DFT results

We ran DFT-PBEsol on trigonal BaSi<sub>2</sub> (-4.5% biaxial strain parallel to (0001)) and found that its D(E) averaged from about 0.2 eV below to about 0.2 eV above E<sub>F</sub> is 0.290 states/eV per atom and its average Fermi velocity is 5.575 10⁵ m/s.

We ran MACE-MPA-0 (machine-learned potential) on ordered Cd<sub>0.25</sub>Zn<sub>0.75</sub>O (Cm) (-1% biaxial strain parallel to (100)) and found that its average volume per atom is 13.3 Å³ per atom.

When ordered Mg<sub>0.5</sub>Zn<sub>0.5</sub>Te (P3m1) (+3% biaxial strain parallel to (11-20)) is calculated with CHGNet 0.3.0 (machine-learned potential), the elastic strain energy is 7.075 meV per atom and the average in-plane stress (tensile positive) is 1.261 GPa.

We ran LAK on Hf<sub>3</sub>Nb<sub>2</sub>C<sub>5</sub> (R-3m) and found that its theoretical energy band gap is 0.00 eV.

When unstrained ZnSe (zincblende, F-43m) is measured, the band gap is 2.67 eV. We ran GW (G0W0 from LDA) on sphalerite ZnSe (+2% biaxial strain parallel to (111)) and found that its theoretical lowest direct bandgap is 1.566 eV.

When LiAgCl<sub>2</sub> (Pmn2<sub>1</sub>) is calculated with DFT (r2SCAN), the theoretical energy band gap is 2.79 eV.

When a 2D sheet of InTe is calculated with DFT-PBEsol, the average in-plane Young's modulus Y<sub>2D</sub> is 19.19 N/m.

When TaMo<sub>3</sub>S<sub>5</sub>Se<sub>3</sub> (Pm) (+1.5% uniaxial deformation along [001], cell otherwise fixed) is calculated with PBE+rVV10L, the D(E) averaged from about 0.4 eV below to about 0.4 eV above E<sub>F</sub> is 0.235 states/eV per atom.

We ran SevenNet-l3i5 (machine-learned potential) on TlGaSb2 (P-4m2) and found that its single-crystal elastic constant C44 is 11.82 GPa, its polycrystalline Poisson's ratio ν (Hill average) is 0.367, its polycrystalline longitudinal elastic wave velocity v<sub>l</sub> is 2.837 km s⁻¹, its transverse sound velocity v<sub>t</sub> of the polycrystalline aggregate is 1.300 km s⁻¹ and its Debye temperature Θ<sub>D</sub> from the average sound velocity is 134.0 K.

When ordered Ba<sub>0.5</sub>Sr<sub>0.5</sub>Hf<sub>0.5</sub>Zr<sub>0.5</sub>O<sub>3</sub> (F-43m) ((001) in-plane biaxial strain of +2%, no out-of-plane cell relaxation) is calculated with SevenNet-l3i5 (machine-learned potential), the elastic strain energy is 13.55 meV per atom and the average in-plane stress (tensile positive) is 6.969 GPa.

When LaYC<sub>2</sub>I<sub>2</sub> (Cm) (+2.4% biaxial strain parallel to (001)) is calculated with PBE+D3(BJ), the D(E) averaged from about 0.2 eV below to about 0.2 eV above E<sub>F</sub> is 0.306 states/eV per atom, the elastic strain energy is 6.320 meV per atom and the average in-plane stress (tensile positive) is 1.815 GPa.

We ran DFT-PBE on Ga<sub>2</sub>O<sub>3</sub> (R-3) (uniaxial strain ε = +2.4% along [0001]) (remark: doubtful: it includes the strain energy of another functional's geometry) and found that its elastic strain energy is -5.441 meV per atom.

When WTaCSi (R3m) is calculated with DFT-PBEsol, the average volume per atom is 13.3 Å³ per atom.

When AlBN<sub>2</sub> (P3m1) is calculated with SevenNet-l3i5 (machine-learned potential), the average volume per atom is 8.3 Å³ per atom.

We ran DFT-PBEsol on CoNi<sub>2</sub>Cu (P4mm) (-3% biaxial strain parallel to (001)) and found that its theoretical energy band gap is 0.00 eV.

When TiTaNbCo<sub>9</sub> (P4mm) (+2% biaxial strain parallel to (001)) is calculated with PW91, the theoretical energy band gap is 0.00 eV.

We ran SevenNet-l3i5 (machine-learned potential) on ordered In<sub>0.75</sub>Ga<sub>0.25</sub>Sb<sub>0.5</sub>As<sub>0.5</sub> (R3m) and found that its single-crystal elastic constant C44 is 14.96 GPa, its polycrystalline Poisson's ratio ν (Hill average) is 0.318, its H<sub>V</sub> (empirical estimate) is 2.510 GPa, its polycrystalline longitudinal elastic wave velocity v<sub>l</sub> is 3.423 km s⁻¹, its transverse sound velocity v<sub>t</sub> of the polycrystalline aggregate is 1.768 km s⁻¹ and its Debye temperature Θ<sub>D</sub> from the average sound velocity is 186.6 K.

When perovskite GdScO<sub>3</sub> (uniaxial strain ε = -1.5% along [100]) is calculated with rigid-ion Morse (force field), the elastic strain energy is 2.195 meV per atom and the tension-positive uniaxial stress is -3.683 GPa.

When C<sub>5</sub>Si<sub>7</sub> (P3m1) ([1-100], [0001] shear strain component = +5.4%) is calculated with GFN1-xTB (tight binding), the D(E) averaged from about 0.4 eV below to about 0.4 eV above E<sub>F</sub> is 0.149 states/eV per atom, the elastic strain energy is 8.790 meV per atom and the shear component of the stress tensor is 4.140 GPa.

We ran DFT-PBE on θ-TaN (uniaxial strain ε = +3.6% along [0001]) (remark: without LO-TO splitting) and found that its highest phonon wavenumber at q = 0 (without LO–TO splitting) is 479 cm-1.

When CoAg (R-3m) is calculated with DFT-PBE, the ΔH<sub>f</sub> is 0.44 eV/atom.

We ran hybrid DFT (HSE06) on ordered Sn<sub>0.5</sub>Si<sub>0.5</sub>O<sub>2</sub> (Cmmm) (+1% biaxial strain parallel to (010)) and found that its theoretical energy band gap is 3.42 eV.

When VBrCl (Cm) (+1% uniaxial strain along [100], other dimensions held) is calculated with PBE+D3(BJ), the largest local magnetic moment (spin contribution) is 2.338 Bohr magnetons, the elastic strain energy is 0.405 meV per atom and the tension-positive uniaxial stress is 0.577 GPa.

We ran DFT-PBEsol on Ga4Br7 (R-3m) (+0.75% biaxial strain in the (0001) plane) and found that its average volume per atom is 30.8 Å³ per atom.